r2SCAN ΔSCF gives an O atom (neighbours Ga at 1.81 Å (which has 4 O), Ga at 1.82 Å (4 O), Ga at 1.92 Å (3 O); 3.01 Å from the defect) at an O vacancy (charge 0; the missing O was bonded to 3 Ga; nearest metals Ga at 1.6 Å, Ga at 1.6 Å, Ga at 2.7 Å, Ga at 3.1 Å and Ga at 3.6 Å) in amorphous form of Ga2O3 (remark: not checked against measurements; a learned potential made the glass) a core-level O 1s binding-energy shift (relative to its element's mean in the defect-free film) of 0.01 eV.
LAK ΔSCF on r2SCAN geometries predicts that an O atom (neighbours Ga at 1.86 Å (which has 4 O), Ga at 1.90 Å (4 O), Zn at 2.08 Å (5 O); 2.82 Å from the defect) at an O vacancy holding one H (charge +1; as H on metal; the missing O was bonded to 2 Ga and 1 Zn; nearest metals Ga at 1.8 Å, Zn at 2.0 Å, Ga at 2.8 Å, Zn at 3.3 Å and Ga at 3.5 Å) in amorphous indium gallium zinc oxide with an atomic ratio of In:Ga:Zn = 1:3:2 (remark: not checked against measurements; a learned potential made the glass; includes a lasting rearrangement of the glass; without the cell's charged background, about 0.2 eV higher per unit of positive charge) has a core-level O 1s binding-energy shift (relative to its element's mean in the defect-free film) of 0.07 eV.
HSE06 ΔSCF predicts that an O atom (bonded to 1 W at 1.76 Å and 1 In at 2.25 Å with an angle of 146°; bonded to the added W; 0.6 Å into the bixbyite In2O3 from the interface) at W on In's site with added H (charge +4; at the interface) in a stack of amorphous Al2O3 on bixbyite In2O3(001) (remark: atoms' shifts narrowly missed their lab check; one small model of the interface; includes a wider rearrangement of the stack) has a core-level O 1s binding-energy shift (relative to the mean line inside the bixbyite In2O3 without the defect) of 2.61 eV.
r2SCAN ΔSCF gives an O atom (neighbours Ga at 1.80 Å (which has 4 O), Zn at 1.88 Å (3 O), Zn at 1.93 Å (4 O); 2.96 Å from the defect) at an O vacancy holding one H (charge +1; as H on metal; the missing O was bonded to 2 Ga and 1 Zn; nearest metals Zn at 1.9 Å, Ga at 2.0 Å, Ga at 3.1 Å, Zn at 3.3 Å and Zn at 3.5 Å) in amorphous Ga-Zn-O with Ga:Zn = 1:1 (remark: not checked against measurements; a learned potential made the glass; without the cell's charged background, about 0.2 eV higher per unit of positive charge) a core-level O 1s binding-energy shift (relative to its element's mean in the defect-free film) of 0.19 eV.
r2SCAN ΔSCF on r2SCAN+rVV10 geometries gives an O atom (in HO2; bonded to O, and to Si of the surface) of reacted O2 (turned into HO2 (with H from the slab, on Si)) on β-Si3N4(0001) with 6.0 Si-H and 6.0 NH per nm² (coverage 0.67 per nm²) (remark: not checked against measurements; other products may be lower; less sure, as electrons probably drifted into a level that the hole pulls down) a core-level O 1s binding-energy shift (relative to O bonded to 2 H in gaseous H2O) of -2.70 eV and a final-state (screening) part of the O 1s shift (relative to O bonded to 2 H in gaseous H2O) of -3.30 eV.
PBEsol ΔSCF on r2SCAN+rVV10 geometries gives an O atom (in C2H7O2Si; bonded to C and Si; accepting an H bond from O) of the adsorbed product of the step O-SiMe(OMe)2* + H2O → O-SiMe(OH)(OMe)* + MeOH (earlier: SiMe(OMe)3 binds at O-H and loses OMe as MeOH) on amorphous SiO2 with 4.1 OH groups/nm² (adsorbed at an areal density of 0.69/nm²) (remark: not checked against measurements; one small patch, and a learned potential made the glass; the surface is metastable, as it has a lower form; the product may have lower forms) a core-level O 1s binding-energy shift (relative to O bonded to C and Si in gaseous SiMe(OMe)3) of 0.34 eV.
HSE06 ΔSCF on r2SCAN geometries predicts that a defect pair of an O vacancy and a N dopant on an O site in rhombohedral perovskite lanthanum aluminate (charge -1, atom: O with 2 Al at 1.88 to 1.92 Å and 4 La at 2.52 to 2.81 Å, 2.7 Å from the defect) (remark: such values missed their lab check) has a core-level O 1s binding-energy shift (relative to the perfect crystal) of -0.24 eV.
HSE06 ΔSCF on r2SCAN geometries predicts that an O atom (neighbours Zn at 1.85 Å (which has 3 O), Zn at 1.93 Å (4 O), In at 2.07 Å (5 O); 3.37 Å from the defect) at an O vacancy (charge +2; the missing O was bonded to 1 Ga and 3 Zn; nearest metals Zn at 2.3 Å, Zn at 2.4 Å, Zn at 2.6 Å, Ga at 3.0 Å and Zn at 3.4 Å) in amorphous indium gallium zinc oxide with an atomic ratio of In:Ga:Zn = 2:1:3 (remark: not checked against measurements; a learned potential made the glass; without the cell's charged background, about 0.2 eV higher per unit of positive charge) has a core-level O 1s binding-energy shift (relative to its element's mean in the defect-free film) of 0.37 eV.
HSE06 ΔSCF on r2SCAN geometries gives a defect pair of H in an interstitial position and a Zr dopant on a Sc site in bixbyite scandium oxide (charge 0, on the Sc site with 6 O at 2.08 to 2.16 Å, atom: O with 1 Zr at 2.07 Å and 3 Sc at 2.10 to 2.17 Å, 2.1 Å from the defect) (remark: such values missed their lab check) a core-level O 1s binding-energy shift (relative to the perfect crystal) of 0.34 eV.
r2SCAN ΔSCF gives an O atom (neighbours Ga at 1.83 Å (which has 4 O), In at 2.12 Å (5 O), In at 2.26 Å (6 O)) in amorphous In-Ga-O with In:Ga = 1:2 (defect-free, melt-quenched sample 5) (remark: not checked against measurements; a learned potential made the glass) a core-level O 1s binding-energy shift (relative to its element's mean in the defect-free film) of 0.27 eV.
PBEsol ΔSCF on r2SCAN geometries predicts that a defect pair of H in an interstitial position and a Sc dopant on a Hf site in monoclinic hafnium oxide [No. 14] (charge 0, atom: O with 1 H at 0.99 Å, 2 Hf at 2.16 to 2.24 Å and 1 Sc at 2.19 Å, 1.0 Å from the defect) (remark: such values missed their lab check) has a core-level O 1s binding-energy shift (relative to the same site in the perfect crystal) of 1.75 eV and a core-level O 1s binding-energy shift (relative to the mean over O's sites in the perfect crystal) of 1.51 eV.
r2SCAN ΔSCF on HSE06 geometries predicts that an O atom (bonded to 1 Si at 1.63 Å and 1 Hf at 1.96 Å with an angle of 128°; 4.2 Å from the defect's centre; 2.0 Å into the amorphous SiO2 from the SiO2/HfO2 interface nearest the channel's upper face) at a Si dangling bond (backed by two Si and one Ge) with added Cl (charge 0; 0.5 Å into the amorphous SiO2 from the Si0.75Ge0.25/SiO2 interface at the channel's upper face) in a stack of HfO2/SiO2 on strained Si0.75Ge0.25(001) lattice-matched in plane to Si (remark: atoms' shifts narrowly missed their lab check; one small model of the interface; the alloy is an ordered stand-in; without the defect, a final state kept from drawing electrons into an empty level; a final state kept from drawing electrons into an empty level) has a core-level O 1s binding-energy shift (relative to the same atom without the defect) of -0.10 eV.